{"formula": "Zr8CN2", "sg": "C2/m, No. 12", "case": "(001) surface plane, 14.6 Å thick film", "xc": "DFT-HSE06", "work function [eV]": 4.13}
{"formula": "Ti4CuGa5", "sg": "P4/m, No. 83", "case": "(110) surface plane, 4.4 Å thick film", "xc": "DFT-HSE06", "work function [eV]": 3.85}
{"formula": "MgIn2Ga", "sg": "I-4m2", "case": "(110) surface, 6.6 Å film", "xc": "DFT-PBEsol", "remark": "doubtful", "work function [eV]": 4.06}
{"formula": "HfIrSn", "case": "(110) film, about 9 Å thick, with Ru for the outermost Ir", "xc": "DFT-HSE06", "remark": "doubtful: this k-mesh is coarse for a metal", "work function [eV]": 3.85}